Computed values

Compound, System, Theory, Remark, Ti 2p3/2 chemical shift referenced to the substrate's own Ti 2p3/2 line [eV]
"chlorinated rutile TiO2(110), with 2.6 terminal Cl and 2.6 bridging Cl per nm²", "surface Ti atom (bonded to 5 O and Cl; 2.7 Å below the adsorbate-free surface's top heavy atom) beside reacted F2 (split into 2 × F (on Ti)), at a coverage of 0.87/nm²", HSE06 ΔSCF on r²SCAN+rVV10 geometries, "its lab check passed, but had no case like this; the substrate's Ti line converged slowly; other products may be lower; less sure, as electrons probably drifted into a level that the hole pulls down; less sure for a transition metal in a compound", -0.27